Calculations on the (10-10) facet of CsNiCl3-type CsCdBr₃ (d_slab = 13.2 Å) with PET-OMat-S (machine-learned potential) yield a surface energy γ of 0.0 J/m².

With revPBE+D3(BJ), we obtain for an atomically thin sheet of 6H-CdI₂ (P-3m1) (number of layers: 4) an electron affinity of 3.7 eV.